DFT results

BaZnOTe (space group P63mc), at 300 K by r2SCAN+rVV10 -> lattice thermal conductivity within one 100 nm grain (a) 2.8 W/(m K), lattice thermal conductivity within one 100 nm grain (b) 2.8 W/(m K), lattice thermal conductivity within one 100 nm grain (c) 1.4 W/(m K)
AgOPTh (space group P4/nmm), for T = 600 K by r²SCAN (remark: These force constants put the top of the spectrum at 499 cm⁻¹, where frozen waves give 563, so the fit is doubtful) -> lattice thermal conductivity within one 100 nm grain (a) 3.1 W/(m K), lattice thermal conductivity within one 100 nm grain (b) 3.1 W/(m K), lattice thermal conductivity within one 100 nm grain (c) 0.77 W/(m K)